DFT results

Q: What does rev-vdW-DF2 on r²SCAN+rVV10 geometries give for the reaction Si-O + HF → Si-F + H-O of one molecule with one Si-O bond in amorphous SiOCN with 11% H (modelled as Si40O40N18C10H14) (at one 1.64 Å bond picked for a low product, with the attacked Si bonded to 3 O and 1 C, and the leaving O to 2 Si at an angle of 144° to the bond) (remark: not checked against measurements; the glass is a bond-switching model)?
A: The energy of the pre-reaction complex relative to the gas-phase molecule and the bare glass is 0.50 eV.

Q: What does r²SCAN+rVV10 give for phenol adsorbed on Si(100)-(2×1), with one Cl on each dimer atom (coverage 0.85 per nm², intact)?
A: The nearest nonbonded approach of adsorbate C to surface Cl is 3.41 Å.

Q: What does HSE06 on r²SCAN+rVV10 geometries give for a 4-layer stack of H-MoTe2 in AbA CaC AcA CbC stacking (sites lettered from the bottom, anions in capitals) (remark: not checked against measurements)?
A: The VBM at Γ relative to the vacuum level above is -5.186 eV, the contribution of layer 1 from the bottom to the valence band maximum is 10 %, the contribution of layer 2 from the bottom to the valence band maximum is 40 %, the contribution of layer 3 from the bottom to the valence band maximum is 40 %, the contribution of layer 4 from the bottom to the valence band maximum is 10 % and the conduction band edge Ec at 0.60 of the Γ–K distance from the zone center, relative to the vacuum level on the upper side is -3.847 eV.

Q: What does r²SCAN molecular dynamics give for one impact of a neutral 50 eV Ar atom on Si0.5Ge0.5(100)-(2×1), with one Cl on each dimer atom (incident along the normal, aimed at a point 0.1 Å from the middle of the widest gap between the top atoms, on a line that passes 1.85 Å from Ge 1.2 Å below the top and 0.23 Å from Ge 2.5 Å below the top, slab at 0 K, depths below the host's highest atom, negative above it) (remark: the slab is thin for this impact; one trajectory, not a mean)?
A: The depth of the projectile at t = 0.8 fs is -4.56 Å, the depth of the projectile at t = 5 fs is -3.91 Å, the depth of the projectile at t = 9.2 fs is -3.26 Å, the depth of the projectile at t = 13.4 fs is -2.61 Å, the depth of the projectile at t = 17.6 fs is -1.96 Å and the depth of the projectile at t = 21.9 fs is -1.31 Å.

Q: What does r²SCAN with HSE06 band edges give for copper on the zirconium site (CuZr) in HfZrO₄ (P2₁, no. 4) (an ordered alloy) (remark: less sure for a partly filled d or f shell; the host's gap may be too narrow; this method missed its lab check)?
A: The (+/-) thermodynamic transition level above the valence band edge is 1.08 eV, the (+/-) thermodynamic transition level below the conduction band edge is 4.62 eV, the (-/2-) thermodynamic transition level above the valence band edge is 1.92 eV, the (-/2-) thermodynamic transition level below the conduction band edge is 3.79 eV, the (2-/3-) thermodynamic transition level above the valence band edge is 3.74 eV and the (2-/3-) thermodynamic transition level below the conduction band edge is 1.97 eV.

Task: estimate the r²SCAN on r²SCAN+rVV10 geometries result for an N atom (bonded to H and 2 Si) of intact adsorbed SiMe3(NHSiMe3) on clean RuAl(110) surface (coverage 1.00 per nm²) (remark: at best metastable, as a reacted form is lower).
Answer: N Bader charge (ground state) -1.98 e, Bader charge of N with the core hole (hole charge included) -1.58 e and increase in the adsorbate's Bader electron population with the core hole (an overestimate of the charge transfer) 0.38

Task: estimate the optB88-vdW//r²SCAN+rVV10 result for an inhibitor layer of FC6H4NH2 (bound by FC6H4NH2 → C6H5NF* + ½ H2) on Mo(110) (clean surface) (1.54 nm² cell) (remark: r2SCAN+rVV10 missed its lab check on layers' densities and losses; the full layer is bonded otherwise than a lone molecule).
Answer: incremental reaction energy per molecule from 2 to 2.6 molecules per nm² -1.64 eV and incremental reaction energy per molecule from 2.6 to 3.3 molecules per nm² -0.52 eV

Task: estimate the CCSD(T)//ωB97X-D3(BJ) result for the gas-phase ion-pair formation e⁻ + Mn(MeCp) → Mn⁺ + MeCp⁻ + e⁻ (remark: not checked against measurements).
Answer: reaction threshold energy from thermochemistry at 0 K 8.21 eV

Q: What does HSE06 (partly with r²SCAN force constants) + T-matrix and Boltzmann transport give for Sn on Ge's site in diamond-cubic Ge (Fd-3m) (neutral, 1e20 defects/cm³) (remark: the same calculation in r2SCAN missed its lab check)?
A: The average inverse phonon lifetime due to defects at 0.5 THz is 0.0063 ns⁻¹, the average inverse phonon lifetime due to defects at 1 THz is 0.14 ns⁻¹, the average inverse phonon lifetime due to defects at 1.5 THz is 1.7 ns⁻¹, the average inverse phonon lifetime due to defects at 2 THz is 37 ns⁻¹, the average inverse phonon lifetime due to defects at 3 THz is 21 ns⁻¹ and the average inverse phonon lifetime due to defects at 4 THz is 5.9 ns⁻¹.

Task: estimate the r²SCAN+rVV10 result for Na adatom on free-standing graphene with a hexavacancy (one six-membered ring missing) whose 6 rim atoms are replaced by O (remark: this method missed its lab check).
Answer: maximum binding energy over all sites, relative to the free atom (positive = bound) 1.88 eV, energy relative to bulk Na at its deepest site -0.75 eV and energy of the lowest-energy site referenced to the adatom on the pristine sheet -0.96 eV

Task: estimate the HISS result for a Si vacancy near the SiO₂/Si(110) interface (4.7 Å into the Si from interface 1, at a site bonded to 4 Si) (remark: one site in one model; the same calculation in HSE06 missed its lab check).
Answer: effective correlation energy U_eff at charge state -1 0.46 eV

Task: estimate the ωB97M-V//PBE0-D3(BJ) result for the gas-phase reaction Si(NHtBu)(NMe2)3 → Si(NH2)(NMe2)3 + Me2C=CH2 (remark: not checked against measurements).
Answer: enthalpy change of the reaction at 298 K 64.1 kJ/mol, G(products) − G(reactants) at 298 K and 1 bar 4 kJ/mol, G(products) − G(reactants) at 500 K and 1 bar -38 kJ/mol and G(products) − G(reactants) at 700 K and 1 bar -79 kJ/mol

Task: estimate the ωB97M-V/SMD//B3LYP-D4 result for the first intermediate in the cleavage of the Ge–O bond of the GeO₂ cluster model GeCl(OH)₂-OGeH₃ by OH⁻ in water (3 further explicit waters, etchant at 1 mol/L, associative path; at this point: adduct).
Answer: Wiberg index of the scissile Ge–O bond to the leaving group 0.63, IAO charge on the central Ge atom 1.62 e and IAO-derived partial atomic charge on the O being displaced -0.94 e

Task: estimate the r2SCAN result for the tetragonal polymorph of HfO₂ (P42/nmc) with 3.12% of its cation sites taken by La and 3.12% by Ta (stress-free, one quasi-random Hf30LaTaO64 cell) (remark: the same calculation in r2SCAN+rVV10 missed its lab check; the tetragonal cell is distorted, and is tetragonal only on average; functionals disagree widely).
Answer: one third of the trace of the static dielectric tensor at fixed strain 60.9, lowest principal clamped static permittivity ε^S 19.2, intermediate principal clamped static permittivity ε^S 63.7 and largest principal static εr at constant strain 99.8

Task: estimate the r²SCAN+rVV10 result for a free-standing (100) film of 16 cation layers cut from tetragonal (P42/nmc) HfO2 (indexed on a 3.6 × 3.6 × 5.2 Å cell, bare) (remark: not checked against measurements).
Answer: effective coordination number in cation layer 1 from the surface, averaged over both faces 5.7, effective coordination number in cation layer 2 from the surface, averaged over both faces 6.6, effective coordination number in cation layer 3 from the surface, averaged over both faces 6.2, effective coordination number in cation layer 4 from the surface, averaged over both faces 6.6, effective coordination number in cation layer 5 from the surface, averaged over both faces 6.3 and effective coordination number in cation layer 6 from the surface, averaged over both faces 6.8

Task: estimate the ωB97M-V//ωB97X-D3(BJ) result for the gas-phase dissociative electron attachment e⁻ + MoO2Cl(OtBu) → MoOCl(OtBu)⁻ + O (remark: not checked against measurements; far from the other functionals).
Answer: reaction threshold energy from thermochemistry at 0 K 4.47 eV